When ordered Sc$_{0.5}$Al$_{0.5}$N (P$\bar{4}$m2, no. 115) is calculated with LDA (remark: doubtful: it includes the strain energy of another functional's geometry), the enthalpy of mixing ΔH$_{mix}$ from the F$\bar{4}$3m end members AlN and ScN is 103.6 meV atom⁻¹.